Simulation summary

Within DFT-LDA, antipolar orthorhombic (Pbca) ZrO2 with Sc on 6.25% of the cation sites and Ta on 6.25% of the cation sites (stress-free, one quasi-random Zr28Sc2Ta2O64 cell) (remark: not checked against measurements) is found to have a relative energy with respect to the ferroelectric Pca2_1 phase of -12.5 meV per formula unit.
Within HSE06 on r²SCAN+rVV10 geometries, the nonpolar orthorhombic Pbcn polymorph of HfO2 at an Ti cation fraction of 25% (stress-free, one quasi-random Hf24Ti8O64 cell) (remark: not checked against measurements) is found to have a relative energy with respect to the ferroelectric Pca2_1 phase of -85.1 meV per formula unit.
Hf0.5Zr0.5O2 in the antipolar Pbca phase with Sc substituting on 6.25% of cation sites and O-site vacancies on 1.56% (compensating) plus 1.56% (uncompensated) of O sites (stress-free, one quasi-random Hf15Zr15Sc2O62 cell) was studied in r²SCAN (remark: not checked against measurements), where its relative energy with respect to the ferroelectric Pca2_1 phase equals -10.8 meV per formula unit.
Within HSE06 on r²SCAN+rVV10 geometries, tetragonal (P42/nmc) ZrO2 with Te on 6.25% of the cation sites (stress-free, one quasi-random Zr30Te2O64 cell) (remark: the same calculation in r2SCAN+rVV10 missed its lab check) is found to have a relative energy with respect to the ferroelectric Pca2_1 phase of 49.9 meV per formula unit.